Simulation summary

* cubic PdAsS (P2<sub>1</sub>3, #198), neutral missing As atom (v<sub>As</sub>), As-rich: r²SCAN unrelaxed formation energy 1.88 eV, change of net moment 0.0 μB
* triclinic CoNi<sub>7</sub>Si<sub>8</sub> (P-1, #2), neutral missing Ni atom (v<sub>Ni</sub>), site 2i at 0.29 0.6 0.38, Ni-rich: r²SCAN unrelaxed formation energy 2.33 eV, change of net moment 0.0 μB
* BaZnPF (P4/nmm), neutral Ba vacancy, Ba-rich: r²SCAN unrelaxed formation energy 6.65 eV, change of net moment 0.0 μB
* 3R-WS2 (R3m), neutral S vacancy, site 3a at 0 0 0.25, S-rich: r²SCAN+rVV10 unrelaxed formation energy 3.46 eV, change of net moment 0.0 μB
* Rb2CdP2O7 (P21/c), neutral P vacancy, site 4e at 0.25 0.75 0.59, P-rich: r²SCAN unrelaxed formation energy 16.08 eV, change of net moment 1 μB
* fergusonite GdNbO<sub>4</sub>, neutral missing O atom (v<sub>O</sub>), site 8f at 0.24 0.47 0.2, O-rich: r²SCAN unrelaxed formation energy 6.21 eV, change of net moment 0.0 μB
* tetragonal Sr<sub>2</sub>Pt<sub>3</sub>ZnSi<sub>4</sub> (P-4m2, #115), neutral missing Pt atom (v<sub>Pt</sub>), site 1a at 0 0 0, Pt-rich: r²SCAN unrelaxed formation energy 2.52 eV, change of net moment 0.0 μB
* tetragonal V<sub>2</sub>NiRh<sub>5</sub> (I4/mmm, #139), neutral missing vanadium atom (Va<sub>V</sub>), V-rich: r²SCAN unrelaxed formation energy 2.96 eV, change of net moment -1.2 μB
* BaIr2In9 (P6/mmm), neutral In vacancy, site 6m at 0.21 0.41 0.5, In-rich: r²SCAN unrelaxed formation energy 1.59 eV, change of net moment 0.0 μB
* tetragonal Fe<sub>7</sub>Co (I4/mmm, #139), neutral missing Fe atom (v<sub>Fe</sub>), site 2a at 0 0 0, Fe-rich: r²SCAN unrelaxed formation energy 2.16 eV, change of net moment -1.4 μB
* triclinic Gd<sub>2</sub>Zn(SO<sub>4</sub>)<sub>2</sub>(TeO<sub>3</sub>)<sub>2</sub> (P-1, #2), neutral missing S atom (v<sub>S</sub>), S-rich: r²SCAN unrelaxed formation energy 15.09 eV, change of net moment 0.0 μB
* orthorhombic YTaN<sub>2</sub> (Pnma, #62), neutral missing N atom (v<sub>N</sub>), site 4c at 0.24 0.25 0.5, N-rich: r²SCAN unrelaxed formation energy 3.79 eV, change of net moment 0.0 μB